Calculations on LuTiNO2 in Imma with WC (remark: doubtful: it includes the strain energy of another functional's geometry) yield a ΔEf of -2.63 eV per atom.
Calculations on Se2I in C2/m with HSE06+D3(BJ) yield a ΔEf of -0.09 eV per atom.
With optB86b-vdW, we obtain for V4WC4N in R-3m a ΔEf of -0.52 eV per atom.
Calculations on MnPt5Ga4 in P4/mmm with BEEF-vdW yield a ΔEf of -0.48 eV per atom.
Calculations on Sc3HfCo4 in Pmmm with DFT-PBEsol yield a ΔEf of -0.40 eV per atom.
Calculations on CoNi4Cu3 in Cmm2 with DFT-PBEsol yield a ΔEf of 0.05 eV per atom.
With DFT-r2SCAN, we obtain for Nb4W2Mo3 in P-3m1 a ΔEf of -0.10 eV per atom.
Calculations on La2NBi in P4/nmm with DFT-PBEsol yield a ΔEf of -1.30 eV per atom.